Calculated properties

HSE06@PBE gives trigonal Sn6S5Se [P-3m1, no. 164] (remark: doubtful: the gap is so narrow that the bands may be crossed or inverted) a theoretical band gap of 0.1 eV.
PBEsol predicts that tetragonal Ru6WTa [P4/mmm, no. 123] has a heat of formation of -0.1 eV per atom.